Computed values

LaCoNiIr3 (space group P-6m2), (10-11) surface by r2SCAN meta-GGA -> surface energy per unit area 2.1 J/m2
tetragonal CaBe(CO3)2(101) surface (space group #113) by r2SCAN meta-GGA (remark: perhaps lowered by a distortion) -> surface energy per unit area 0.4 J/m2
monoclinic Rb3K(BF4)4(211) surface (space group #6) by r2SCAN meta-GGA -> surface energy per unit area 0.2 J/m2
Nb6Mn6ZnGaSi4 (space group P3), (2-1-11) surface by r2SCAN meta-GGA -> surface energy per unit area 2.4 J/m2
cubic BaTaO3(310) surface (space group #221) by DFT (PBEsol) -> surface energy per unit area 1.3 J/m2
orthorhombic NiTh3N2(131) surface (space group #63), NSP calculation by r2SCAN meta-GGA -> surface energy per unit area 1.3 J/m2
wurtzite copper(I) hydride(11-20) surface by r2SCAN meta-GGA -> surface energy per unit area 0.5 J/m2
Ca2SnS4 (space group I-42d), (101) surface by r2SCAN+rVV10 -> surface energy per unit area 0.6 J/m2
monoclinic CrV2O7(001) surface (space group #15) by r2SCAN meta-GGA -> surface energy per unit area 0.6 J/m2
monoclinic As2TeSeS(201) surface (space group #11) by r2SCAN+rVV10 -> surface energy per unit area 0.2 J/m2
tetragonal K2CuTiO4(100) surface (space group #118) by r2SCAN+rVV10 -> surface energy per unit area 0.6 J/m2
tetragonal YMn2GaGe(112) surface (space group #107) by r2SCAN meta-GGA -> surface energy per unit area 1.3 J/m2
V4MnFe3 (space group P-4m2), (111) surface by r2SCAN meta-GGA -> surface energy per unit area 2.6 J/m2
rhombohedral Ba4Ni2ScRuO12(11-20) surface (space group #160) by r2SCAN+U -> surface energy per unit area 1.0 J/m2
orthorhombic Fe5Co3Al20(010) surface (space group #38) by r2SCAN meta-GGA -> surface energy per unit area 1.6 J/m2
ScCoPdIn (space group P4/nmm), (001) surface by r2SCAN+rVV10 -> surface energy per unit area 1.8 J/m2
tetragonal magnesium antimonide (Mg3Sb2) (space group #137), (112) slab by r2SCAN meta-GGA -> surface energy per unit area 0.5 J/m2
K3NaAg4(NO3)4F4 (space group Pm), (100) surface by r2SCAN meta-GGA -> surface energy per unit area 0.3 J/m2
anti-Ruddlesden–Popper Ba4As2O(101) surface by r2SCAN+rVV10 -> surface energy per unit area 0.6 J/m2
hexagonal ScMnSi(20-21) surface (space group #189) by r2SCAN meta-GGA -> surface energy per unit area 1.7 J/m2
tetragonal Cu2IrWRe2S8(100) surface (space group #121) by r2SCAN meta-GGA -> surface energy per unit area 0.8 J/m2
rhombohedral Fe3Co4(11-20) surface (space group #146) by r2SCAN meta-GGA -> surface energy per unit area 2.4 J/m2
Ce2H4Se (space group R-3m), (0001) surface by r2SCAN meta-GGA -> surface energy per unit area 0.8 J/m2
ZrTi3CrMn3Fe4 (space group Pm), (110) surface by r2SCAN meta-GGA -> surface energy per unit area 2.4 J/m2
monoclinic LiSiBO4(103) surface (space group #7) by r2SCAN meta-GGA -> surface energy per unit area 1.1 J/m2
trigonal MnAl9Si2(01-12) surface (space group #164) by r2SCAN meta-GGA -> surface energy per unit area 1.0 J/m2
orthorhombic Ag2TaSbO6(010) surface (space group #74) by r2SCAN meta-GGA -> surface energy per unit area 1.1 J/m2
rhombohedral Mn3Ni24Ge5(10-14) surface (space group #166) by r2SCAN meta-GGA -> surface energy per unit area 1.9 J/m2
orthorhombic LaCo4Ru(221) surface (space group #65) by DFT (PBEsol) -> surface energy per unit area 2.0 J/m2
monoclinic Sr8Ru4WTeO24(10-1) surface (space group #12) by r2SCAN meta-GGA -> surface energy per unit area 1.0 J/m2
rhombohedral Fe3RhSi4(11-23) surface (space group #146) by r2SCAN meta-GGA -> surface energy per unit area 1.9 J/m2
monoclinic CuAu3Te4(112) surface (space group #12) by r2SCAN+rVV10 (remark: perhaps lowered by a distortion) -> surface energy per unit area 0.3 J/m2